H at the Mo(110)/β-Si3N4(0001) coincidence interface, 1.05 nm² of interface per solute atom, surface cell ratio 15:2, relative rotation 19.5°, residual Si3N4 strain 3.6% / 1.5% / GGA-PBEsol (remark: the same calculation in r2SCAN missed its lab check; an idealized interface, with no sites tried inside the Si3N4; the fracture surfaces are metastable; includes a transfer of charge that parted faces wouldn't have) / Rice-Wang change in the work of separation per solute atom (negative if embrittling) (solute on the Si3N4 fracture surface) -1.24 eV